Compound & Symmetry & Case & measured & Method & Remark & Result \\
\hline
3C-SiC & F-43m & point defect Hf(C) & - & G₀W₀@r2SCAN + r2SCAN relaxation energies & spin-orbit coupling matters here, and is left out; less sure for a partly filled d or f shell; an unsure finite-size correction; not converged with the cell's size; not checked against measurements & (+3/+2) thermodynamic transition level above the valence band edge 0.38 eV \\
Cr_Hf defect in a free-standing 1T-HfS2 monolayer & - & - & - & dielectric-dependent range-separated hybrid r2SCAN & a shallow level, mostly set by the cell's size; depends on the cell's size; one charge is never the lowest in HSE06 (negative U); such values missed their lab check & acceptor ionization energy (0/−1) 0.67 eV; (0/−1) thermodynamic transition level below the conduction band edge 2.38 eV; (0/-1) transition level referenced to vacuum -6.82 eV \\
β-Si3N4 & P63/m & point defect Hg(Si), lowest-energy configuration for each charge state & - & hybrid DFT (HSE06) & not checked against measurements & acceptor ionization energy (0/−1) 0.88 eV; dε(0/-1)/dP, referenced to the VBM -3 meV/GPa; pressure dependence of the (0/-1) level depth below E_C, d(E_C − E_T)/dP 17 meV/GPa \\
α-Al2O3 & - & point defect H(i), lowest-energy configuration for each charge state & - & hybrid DFT (HSE06) & not checked against measurements & (+1/−1) thermodynamic transition level above the valence band edge 5.50 eV; dε(+1/-1)/dP, referenced to the VBM 6 meV/GPa; pressure dependence of the (+1/-1) level depth below E_C, d(E_C − E_T)/dP 45 meV/GPa \\
AlAs & - & point defect Sr(Al) & - & DD-RSH-CAM & this method missed its lab check & acceptor ionization energy (0/−1) 0.94 eV; (0/−1) thermodynamic transition level below the conduction band edge 1.29 eV \\
freestanding InSe monolayer with one Se atom replaced by CO & - & - & - & dielectric-dependent range-separated hybrid r2SCAN & the same atoms are lower as another defect; such values missed their lab check & (+1/0) thermodynamic transition level above the valence band edge 1.26 eV; donor ionization energy (+1/0) 1.91 eV; (+1/0) transition level referenced to vacuum -5.68 eV; acceptor ionization energy (0/−1) 2.75 eV; (0/−1) thermodynamic transition level below the conduction band edge 0.43 eV; (0/-1) transition level referenced to vacuum -4.19 eV \\
Si & - & point defect Mo(i), lowest-energy configuration for each charge state & Si (Fd-3m): defect level above the valence band = 0.28 eV (single crystal, for Mo, single donor, interstitial Mo, average of several groups' results) & DD-r2SCAN & - & (+1/0) thermodynamic transition level above the valence band edge 0.26 eV; dε(+1/0)/dP, referenced to the VBM -14 meV/GPa; pressure dependence of the (+1/0) level depth below E_C, d(E_C − E_T)/dP -3 meV/GPa \\
ZnGaInO4 & P2/m & Hf(In)–O(i) center, cation-ordered structure, lowest-energy configuration for each charge state & - & DD-r2SCAN & not checked against measurements & (+2/+1) thermodynamic transition level above the valence band edge 1.00 eV; dε(+2/+1)/dP, referenced to the VBM -30 meV/GPa; pressure dependence of the (+2/+1) level depth below E_C, d(E_C − E_T)/dP 53 meV/GPa \\